Computed values

| formula | space group | case | method | remark | result |
|---|---|---|---|---|---|
| Ga-Zn-O in the amorphous phase (Ga:Zn at. ratio 5:1) | - | Ga atom (bonded to 4 O; 3.31 Å from the defect) at an O vacancy with one H 2.9 Å away (charge -1; as H on metal; the missing O was bonded to 3 Ga; the metals nearest to the vacant site are Ga at 1.6 Å, Ga at 1.6 Å, Ga at 2.1 Å, Ga at 3.4 Å and Ga at 3.4 Å) | r²SCAN | such values missed their lab check; a learned potential made the glass; metals trap two of the electrons | ⁷¹Ga quadrupolar coupling constant C_Q 11.4 MHz; EFG tensor asymmetry 0.74 |
| a single S adatom on bare NiSi(010), in the setting Pnma, whose b is the shortest axis | - | - | transition-state theory on rev-vdW-DF2 with r²SCAN+rVV10's prefactor | the same calculation in r2SCAN+rVV10 missed its lab check on barriers; probably depends on the cell's size; the thin slab distorts; the surface is metastable, as it has a lower form | jump rate per path in the next-easiest direction after the easiest at 25 °C 3.2e-10 s⁻¹; jump rate per path in the next-easiest direction after the easiest at 100 °C 9.5e-06 s⁻¹; jump rate per path in the next-easiest direction after the easiest at 250 °C 1.2 s⁻¹; jump rate per path in the next-easiest direction after the easiest at 400 °C 790 s⁻¹ |
| In-Zn-O in the amorphous phase (In:Zn at. ratio 1:3) | - | O atom (bonded to 1 In and 3 Zn; 2.79 Å from the defect) at interstitial H (charge +1; as a hydroxyl; nearest metals Zn at 2.3 Å, Zn at 2.5 Å, In at 2.6 Å, In at 2.9 Å and Zn at 2.9 Å) | r²SCAN | not checked against measurements; a learned potential made the glass; includes a lasting rearrangement of the glass; without the cell's charged background, about 0.2 eV higher per unit of positive charge; with the core hole its sign may differ | ΔE$_{B}$(O 1s, initial state) with respect to the pristine-film O average -0.08 eV; initial-state O 1s core-level binding energy shift relative to the same atom in the defect-free structure 0.00 eV |
| Pt_Ru in a-Ru$_{80}$P$_{20}$ | - | mean over sites | r²SCAN | not checked against measurements; a learned potential made the glass | substitutional defect formation energy (bulk Pt and bulk Ru reservoirs) -0.18 eV |
| HfO$_{2}$/SiO$_{2}$/strained-Si$_{0.75}$Ge$_{0.25}$(001) stack (Si in-plane lattice parameter) | - | O atom (bonded to 2 Si at 1.59 to 1.66 Å with an angle of 150°; 2.5 Å from the defect's centre; 1.0 Å into the amorphous SiO2 from the Si0.75Ge0.25/SiO2 interface at the channel's upper face) at an O vacancy with added F (charge -1; 0.6 Å into the amorphous SiO2 from the Si0.75Ge0.25/SiO2 interface at the channel's upper face) in a stack | HSE | one small model of the interface; the alloy is an ordered stand-in | ground-state IAO charge of O -0.90 e |
| amorphous In-Ga-Zn oxide (In:Ga:Zn = 1:3:2) | - | O atom (bonded to 1 Ga and 2 Zn; 3.07 Å from the defect) at interstitial H (charge +1; as a hydroxyl; nearest metals Ga at 2.3 Å, Zn at 2.4 Å, Zn at 2.4 Å, Ga at 2.7 Å and Zn at 2.7 Å) | r²SCAN | not checked against measurements; a learned potential made the glass; without the cell's charged background, about 0.2 eV higher per unit of positive charge; with the core hole its sign may differ | ΔE$_{B}$(O 1s, initial state) with respect to the pristine-film O average -0.41 eV; initial-state O 1s core-level binding energy shift relative to the same atom in the defect-free structure 0.23 eV |
| vitreous Ga$_{2}$O$_{3}$ | - | one triplet O2 molecule, at one cell's bottleneck, in a ring of 6 Ga and 6 O atoms, centred 1.56 Å from the nearest atom of the undisturbed glass, closest contact O to O 2.32 Å | r²SCAN+rVV10 | not checked against measurements; a learned potential made the glass; bonds of the glass change; the search can miss sites where the gas takes an electron or reacts | gas permeation barrier, taken as the maximum insertion energy along the easiest path through the glass with respect to the free gas 2.98 eV; diffusion activation energy E$_{D}$ (maximum along the most favourable pathway through the glass, measured from the most stable site) 2.41 eV; change in the permeation barrier due to zero-point motion 0.05 eV |
| 4H-SiC | P63mc | Sc on Si's site next to vanadium (V, which isn't a vacancy) on Si's site, in its lowest form at each charge | HSE | not checked against measurements | lowest principal value of the force dipole tensor at defect charge q = +1, Fermi level at the top of the valence band (positive when it dilates the crystal) 8.6 eV; intermediate principal double-force moment of the defect (elastic dipole, positive = expansive), charge +1, Fermi level at the top of the valence band 17.8 eV; largest principal value of the elastic dipole tensor in charge state +1 with the Fermi level at the VBM (positive for lattice expansion) 20.8 eV |
| monoanion [Sn(C$_{2}$O$_{4}$)(OH)]⁻ in water solution | - | distorted trigonal pyramidal, singlet, ligand bound by 2 carboxyl O; ligand, in any protonation state: oxalate | B3LYP-D4/C-PCM with no outer waters | - | O-H bond distance (most positive H) 0.970 Å; E$_{ZPE}$ 99.4 kJ/mol; CN_Sn 3 |
| Ge(110), with one H on each top Ge atom, after adsorbing 0.7 HCl per nm² | - | 1.36 nm² cell | r²SCAN+rVV10 | a rebuilt layer, which a real surface needn't reach | broken back-bond count per simulation cell 1 |
| amorphous multicomponent oxide with In, Ga and Zn cations in a mole ratio of 2:3:1 | - | O atom (bonded to 1 In, 1 Ga and 1 Zn; 3.64 Å from the defect) at interstitial H (charge -1; as a hydroxyl; nearest metals Ga at 2.4 Å, Ga at 2.5 Å, In at 2.6 Å, Ga at 2.8 Å and In at 3.2 Å) | r²SCAN | not checked against measurements; a learned potential made the glass; the structure isn't a minimum in HSE06; metals trap two of the electrons, and in HSE06 such forms are almost never as stable as charge +1; without the cell's charged background, about 0.2 eV higher per unit of positive charge; with the core hole its sign may differ | ΔE$_{B}$(O 1s, initial state) with respect to the pristine-film O average 0.34 eV; initial-state O 1s core-level binding energy shift relative to the same atom in the defect-free structure 0.20 eV |
| Mo(110) (clean surface) | - | surface Mo atom (bonded to 10 Mo, and to Ni and C of the adsorbate; 0.1 Å above the adsorbate-free surface's top heavy atom) beside reacted NiCp2 (split into C10H9Ni (on Mo) and H (on Mo)), coverage 0.89 per nm² | r²SCAN on r²SCAN+rVV10 geometries | other products may be lower | Mo Bader charge (ground state) 0.20 e; Mo Bader charge (core-hole state, incl. hole charge) -0.25 e |
| (0001) surface of β-Si$_{3}$N$_{4}$ bearing 6.0 NH$_{2}$ and 6.0 NH per square nanometer | - | band of the antisymmetric Mo-F stretch of F bonded to Mo (mixed with the torsion of NH2 bonded to Si; one mode per cell) at the reacting site after the step N-MoF5* + NH3 → N-MoF4(NH2)* + HF (earlier: MoF6 binds at N-H and loses F as HF; one surface proton had also moved), 1.5 nm² cell | r²SCAN+rVV10 | not checked against measurements; the product may have lower forms; less sure, as it couples to atoms that were held | out-of-plane IR intensity per cell 4.8 km/mol |
| hydrogenated amorphous carbon with 36 atomic percent hydrogen (simulated as C$_{96}$H$_{54}$) | - | reaction C-C + HBr → C-Br + H-C of one molecule with one C-C bond, at one 1.58 Å bond picked for a low transition state, with the attacked C bonded to 4 C, and the leaving C to 1 H and 2 C at angles of 110° and 125° to the bond | PBE0-D3(BJ) on r²SCAN+rVV10 geometries | the same calculation in r2SCAN+rVV10 missed its lab check on reaction energies; the glass is a bond-switching model | overall reaction energy from the free gas molecule and guest-free glass to the product (negative if downhill) 0.21 eV |
| gas-phase ligand-exchange intermediate (reactants Hf(CH$_{3}$O)$_{2}$(CH$_{3}$)$_{2}$ + Al(CH$_{3}$)$_{3}$, products Hf(CH$_{3}$O)(CH$_{3}$)$_{3}$ + Al(CH$_{3}$O)(CH$_{3}$)$_{2}$) | - | singlet, with both the old and the new bonds | PW6B95-D3(BJ)//ωB97X-D3(BJ) | not checked against measurements | ΔH_298 with respect to the isolated reactants -105.7 kJ/mol |
| Cl adsorbed on free-standing single-layer 2H-MoS$_{2}$ with 2% biaxial compressive strain | - | - | HSE | not checked against measurements | defect formation energy in the neutral charge state, with the chemical potential set by Cl$_{2}$ gas 0.78 eV |